When the aqueous oxidation of the Ge-Si bond of GeH2(OH)-SiH3 (a cluster model of SiGe) by H2O2 (3 further explicit waters, etchant at 1 mol/L, multistep oxidation) is calculated with ωB97M-V/C-PCM//B3LYP-D4 (remark: this method missed its lab check), the ΔG_RC relative to isolated reactants (T = 25 °C) is 21.0 kJ mol⁻¹, the G_rel of the 1st TS (Si–O formation with 2-fold H transfer, 25 °C, separated reactants as reference) is 85.8 kJ mol⁻¹, the G(intermediate) − G(separated reactants) with the bond still intact at 25 °C is 54.5 kJ mol⁻¹, the Gibbs energy of the second transition state relative to the separated reactants (Ge-O forms, Ge-Si breaks, O-O breaks and 2 H transfers, 25 °C) is 89.0 kJ/mol and the relative Gibbs energy of the post-reaction complex (25 °C, separated reactants as zero) is -430.9 kJ mol⁻¹.
We ran r2SCAN ΔSCF on r2SCAN+rVV10 geometries on an F atom (bonded to Si of the surface; accepting an H bond from O) of reacted SiF4 (split into CH3F3Si (with CH3 from the slab, with no bond to the surface) and F (on Si)) on α-cristobalite SiO₂(101) with OSiMe3 and OH coverages of 2.4 and 2.4 nm⁻² (adsorbed at an areal density of 0.61/nm²) (remark: its lab check passed, but had no case like this; one of several forms of this termination; other products may be lower) and found that its BE(F 1s) relative to E_vac of the surface prior to adsorption (single-line experimental calibration) is 691.66 eV.
We ran RPBE//rev-vdW-DF2 on Rh(acac)3 adsorbed on Rh(111) precovered with 5.1 O per nm² (1.57 nm² cell, acac: acetylacetonate) (remark: the same calculation in rev-vdW-DF2 missed its lab check on clean surfaces) and found that its binding energy to the surface (negative if bound) is 2.88 eV and its change in E_ads with respect to the pristine surface (positive = less strongly bound) is 1.33 eV.
We ran ωB97M-V//r2SCAN+rVV10 on the reaction Sn* + 4 F* + 4 Hacac(g) → Sn vacancy + Sn(acac)4(g) + 4 HF(g) at a top Sn atom (originally bonded to 6 F) on (001) SnF₄ (cell area 1.65 nm²) (remark: r2SCAN+rVV10 missed its lab check on which materials etch) and found that its energy change of the overall reaction per etched atom is 4.35 eV.
When [Ru(H₂PO₄)(H₂O)₅]⁺(aq) (octahedral, singlet, ligand bound by 1 phosphoryl O, protonated at phosphoryl O ×2; ligand, in any protonation state: phosphate) is calculated with B3LYP-D4/C-PCM with no outer waters, the largest harmonic wavenumber is 3802 cm⁻¹.
We ran LAK on r2SCAN geometries on a Ga atom (neighbours O at 1.85, 1.88, 2.02 and 2.09 Å; H at 1.68 Å; nearest metal Zn at 3.13 Å; 1.68 Å from the defect) at an O vacancy holding one H (charge -1; as H on metal; the missing O was bonded to 1 In, 1 Ga and 1 Zn; nearest metals Zn at 1.5 Å, Ga at 1.9 Å, In at 2.2 Å, Zn at 2.7 Å and In at 3.1 Å) in low-density amorphous structure of InGaZnO₄ at 5.24 grams per cubic centimetre (remark: such values missed their lab check; a learned potential made the glass; metals trap two of the electrons, and in HSE06 such forms are almost never as stable as charge +1; the sign means little, as η is near 1) and found that its ⁷¹Ga quadrupole coupling C_Q (eQV_zz/h) is -12.6 MHz and its asymmetry parameter η of the electric field gradient tensor is 0.93.
When a free-standing (001) film of 6 cation layers cut from tetragonal (P42/nmc) HfO2 (indexed on a 3.6 × 3.6 × 5.2 Å cell, with 2 HCl taken up on each face per 25 Å² cell) is calculated with PBEsol on r2SCAN+rVV10 geometries (remark: not checked against measurements; sensitive to the arrangement of H), the magnitude of the vacuum-level step across the film is 0.01 eV.
We ran CCSD(T)//ωB97X-D3(BJ) on gaseous SiMe(OMe)3 (name: trimethoxy(methyl)silane) (remark: not checked against measurements) and found that its vertical IP is 10.54 eV and its adiabatic ionization energy (AIE) is 9.71 eV.
We ran transition-state theory on optB88-vdW//r2SCAN+rVV10 on MoO2Cl2 adsorbed on a full inhibitor layer of CF3COOH (bound by CF3COOH → C2OF3* + O* + ½ H2; 3.9 per nm²), less one molecule per cell, on clean (110) surface of molybdenum (supercell area of 1.54 nm²) (remark: not checked against measurements; with estimated vibrations) and found that its activation energy for molecular desorption from the Arrhenius equation at 400 °C is 1.85 eV, its lg(k_des/s⁻¹), molecular desorption, T = 250 °C is 0.3, its lg(k_des/s⁻¹), molecular desorption, T = 400 °C is 4.4 and its lg(k_des/s⁻¹), molecular desorption, T = 550 °C is 6.8.
When an O atom (bonded to 4 Al at 1.80 to 2.08 Å; 4.2 Å from the defect's centre; 4.2 Å into the amorphous Al2O3 from the interface) at an O vacancy (charge +2; 3.3 Å into the amorphous Al2O3 from the interface) in a stack of Al2O3 on cation-terminated In0.5Ga0.5As(001) is calculated with HSE06 ΔSCF (remark: atoms' shifts narrowly missed their lab check; one small model of the interface; the alloy is an ordered stand-in), the O 1s BE shift vs. the same atom without the defect is 1.55 eV.
We ran rev-vdW-DF2 on AlCl₃ on θ = 0.5 ML O (threefold hollows, 2×1) on W(110) (molecular adsorption, coverage 0.88 nm⁻²) (remark: at best metastable, as a reacted form is lower in r2SCAN+rVV10) and found that its shortest Al_ads–O_surf bond distance is 1.82 Å.
When a rearranged form of fluorinated β-Ga2O3(010), with terminal F and bridging F, after replacing 1.5 O per nm² by 2 F each (cell area 1.37 nm²) is calculated with r2SCAN+rVV10, the ⟨q_Bader⟩, added F, CN_Ga = 2 is -0.76 e and the mean F-Ga bond length for added F bonded to 2 Ga is 1.914 Å.
We ran r2SCAN+rVV10 with HSE06 band edges on the Alᵢ defect in h-boron nitride (remark: a lower state may be missing; the host's gap may be too narrow) and found that its donor level (+/0) above E_v is 4.00 eV, its donor ionization energy (+/0) is 1.52 eV, its acceptor ionization energy (0/-) is 4.57 eV and its acceptor level (0/-) below E_c is 0.94 eV.
We ran HSE06 on the Si_Ga defect in gallium phosphide (GaP) (remark: not converged with the cell's size; this method missed its lab check on levels) and found that its PL FWHM (300 K, hole capture, initial charge 0) is 0.28 eV.
We ran ωB97M-V//ωB97X-D3(BJ) on the product complex of the gas-phase ligand exchange NbBr5 + Al(CH3)3 → Nb(CH3)Br4 + Al(CH3)2Br (singlet) (remark: not checked against measurements) and found that its relative enthalpy ΔH at 298 K (isolated reactants taken as zero) is -126.7 kJ mol⁻¹.
We ran r2SCAN with HSE06 band edges on the Clᵢ defect in cubic scandium oxide (remark: a lower state may be missing; an unsure finite-size correction; the host's gap may be too narrow) and found that its transition level (3+/+) above E_v is 0.79 eV and its transition level (3+/+) below E_c is 4.90 eV.
When monoclinic (P21/c) HfO2 with In on 6.25% of the cation sites and compensating vacancies on 1.56% of the O sites (clamped to the polar phase's (001) plane at -2% biaxial strain, in its own lowest orientation, one quasi-random Hf30In2O63 cell) is calculated with r2SCAN (remark: not checked against measurements), the ⟨ε^S⟩, static relative permittivity is 16.6, the out-of-plane static permittivity at fixed strain, long axis along the film normal and twofold axis in plane is 14.5, the mean electronic dielectric constant is 4.54, the smallest principal component of the clamped static dielectric tensor is 14.0, the intermediate principal static dielectric constant at constant strain is 17.6 and the largest principal static ε_r at constant strain is 18.2.
When an N atom (bonded to H, C and Si) of intact adsorbed SiH2(NHtBu)2 on adsorbate-free CoSi₂(111) cut to expose an intact Si-Co-Si sandwich layer (adsorbed at an areal density of 0.91/nm²) is calculated with r2SCAN ΔSCF on r2SCAN+rVV10 geometries (remark: its lab check passed, but had no case like this; at best metastable, as a reacted form is lower), the N 1s core-level binding energy relative to E_F (calibrated against one experimental peak) is 398.09 eV.
We ran non-spin-polarized r2SCAN+rVV10//rev-vdW-DF2 on the reaction cyclo[CH2CH2CH2CH2CH]* → cyclo[CH2CH2CH2CHCH]* + H* on TiN(100) (remark: the same calculation in rev-vdW-DF2 missed its lab check; these minima needn't be the lowest) and found that its forward energy barrier measured from the nearest reactant-side minimum along the reaction path is 1.162 eV and its reverse barrier from the local minimum just after the transition state is 0.538 eV.
We ran r2SCAN on O vacancy in the vicinity of the a-InGaZn₄O₇/a-Al₂O₃ interface (4.1 Å from interface 1 in a-Al₂O₃, coordinated by 3 Al) (remark: one site in one model; one charge is only metastable; the defect moves or rebonds away from this site; not converged with the cell's size; a lower structure may be missing; the same calculation in HSE06 missed its lab check) and found that its defect level (+2/+1) above E_V of a-InGaZn₄O₇ is 3.81 eV and its defect level (+2/0) above E_V of a-InGaZn₄O₇ is 2.97 eV.
When *Hf(NH₂)Cl → *Hf(NH)Cl + *H on the Hf/N-terminated HfN(100) facet is calculated with harmonic transition-state theory on optB88-vdW//rev-vdW-DF2 (remark: the same calculation in rev-vdW-DF2 missed its lab check on barriers; the program warned about an electronic state; the barrier may be too low, as DFT didn't follow the whole path), the log10(k_1/s⁻¹), forward step, T = 200 °C is 5.5, the log10(k_1/s⁻¹), forward step, T = 300 °C is 6.8, the log10(k_1/s⁻¹), forward step, T = 400 °C is 7.8 and the log₁₀(k_−1/s⁻¹), reverse step, per site with θ = 1 for each reacting adsorbate, T = 300 °C is 1.4.
We ran HSE06 on interstitial O atom in the vicinity of the a-HfO₂/a-InGaZnO₄ interface (1.8 Å into the amorphous HfO2 from interface 1, bonded to 3 Hf at charge +2, bonded to 1 Ga + 2 Hf + 1 In at charge -2) (remark: one site in one model; the defect moves or rebonds away from this site; its depth differs with its charge; this method missed its lab check) and found that its defect level (0/-2) above E_V of a-InGaZnO₄ is 2.01 eV, its E_C − E_t (0/-2, a-InGaZnO₄) is 0.61 eV, its defect level (0/-2) above E_V of a-HfO₂ is 1.70 eV and its E_C − E_t (0/-2, a-HfO₂) is 3.85 eV.
When SnO₂ (P42/mnm) doped on the O site at an atomic ratio Cl/(Cl+O) of 3.12% (1.7×10²¹ cm⁻³) (periodic dopants (q = 0, site sym. mm2), undoped r2SCAN cell, w/o SOC) is calculated with r2SCAN (remark: not checked against measurements; another form is close in energy, and other methods may prefer it), the band velocity at the Fermi surface normalized to the undoped band's (corrected for the dopant array's band folding) is 0.97, the Bloch spectral weight of the unfolded band at the Fermi level E_F is 96 %, the chlorine admixture in the band at the Fermi energy is 1.9 % and the projection of the pristine host band onto the atom the dopant replaces, at the Fermi surface is 1.5 %.
When the Ca_Al defect in aluminum nitride (AlN) is calculated with DD-RSH-CAM, the d_NN(Ca–N) at q = -1 is 2.18 Å and the distance of the Ca atom from the lattice site, charge -1 is 0.05 Å.
We ran r2SCAN on Mo vacancy in Mo5Si3 (space group I4/mcm) (the 4b Mo site) and found that its relaxation volume in a 192-site supercell is -7.5 Å³ and its distance from the vacancy to the nearest Mo atom is 2.29 Å.
We ran HSE06 on r2SCAN geometries on an O atom (bonded to 2 In and 1 Zn; 3.86 Å from the defect) at interstitial H (charge -1; as a hydroxyl; nearest metals Zn at 2.3 Å, Ga at 2.5 Å, Ga at 2.5 Å, Zn at 2.6 Å and Zn at 2.8 Å) in amorphous indium gallium zinc oxide with an atomic ratio of In:Ga:Zn = 2:1:2 (remark: such values missed their lab check; a learned potential made the glass; metals trap two of the electrons, and in HSE06 such forms are almost never as stable as charge +1) and found that its NQCC C_Q for ¹⁷O is 5.01 MHz.
We ran r2SCAN + harmonic transition-state theory on O vacancy in the vicinity of the a-InGa₃Zn₂O₈/a-HfO₂ interface (2.0 Å into the amorphous HfO2 from interface 1, total charge +2, reaction: H in the O vacancy + H on a nearby anion → the vacancy + H2) (remark: one path at one site in one model; only H's modes are counted; no tunnelling; not checked against measurements) and found that its forward-rate isotope ratio, H over D, at T = 125 °C is 3.1, its forward-rate isotope ratio, H over D, at T = 400 °C is 2.1, its k_r,H/k_r,D at 125 °C is 3.0 and its k_r,H/k_r,D at 400 °C is 2.3.
We ran ωB97X-D3(BJ) on gaseous RhCp(chd)⁺ (doublet, cation of: (1,3-cyclohexadiene)(cyclopentadienyl)rhodium) and found that its length of the shortest bond between central Rh and ligand C is 2.150 Å, its largest Rh–C separation between centre and ligand is 2.223 Å and its Cp-Rh-chd angle is 163 degrees.
We ran r2SCAN+rVV10 on a 4-atom Ni cluster on Ru(0001) (lowest form found, unreacted with the surface) (remark: this method missed its lab check; the program warned about an electronic state) and found that its energy gain per atom on clustering of isolated adatoms (positive if clustering is favorable) is 0.29 eV, its single-atom removal energy, referenced to an isolated adatom on the surface is 0.39 eV, its formation energy per metal atom (reference: bulk metal) is 0.51 eV, its energy released per atom on forming the adsorbed cluster from free gas-phase atoms (positive if exothermic) is 4.33 eV and its E_frag (2 + 2 atoms, fragments adsorbed) is 0.70 eV.
We ran r2SCAN ΔSCF on an N atom (bonded to 1 N at 1.37 Å and 3 Ti at 2.06 to 2.08 Å; bonded to the added N; in the electrode's outer plane) at interstitial N (0.7 Å outside the electrode's outer plane) in a stack of monoclinic ZrO₂(010) sandwiched between TiN(001) electrodes with an excess of 5.5 O atoms/nm² (remark: atoms' shifts narrowly missed their lab check; one small model of the interface; includes a wider rearrangement of the stack) and found that its N 1s core-level binding energy referenced to E_F and calibrated against one experimental peak is 397.37 eV and its shift in the nitrogen 1s binding energy from its average in the interior of the electrode in the structure without the defect is 0.19 eV.
When the As_Se defect in zinc selenide (ZnSe) is calculated with HSE06, the d_NN(As–Zn) at q = 0 is 2.39 Å and the distance of the As atom from the lattice site, charge 0 is 0.06 Å.
We ran ωB97X-D3(BJ) on gaseous Ir(OAc)⁺ (doublet, cation of: (acetato)iridium) and found that its Hirshfeld charge q(Ir) is 0.77 e, its Hirshfeld charge on the acetato ligand is 0.23 e, its integrated spin density on the Ir atom (Hirshfeld partitioning) is 1.00 and its Hirshfeld spin population on the acetato ligand is 0.00.